First-principles data

## (11-20) PdNi surface (space group No. 156), 4.0 Å thick film
r²SCAN results
vacuum work function: 4.50 eV

## LuCd, film, in (110) orientation,, about 13 Å thick, with indium in place of the outermost cadmium
r²SCAN results
average DOS within approximately ±0.2 eV of the Fermi level: 0.797 states/eV per atom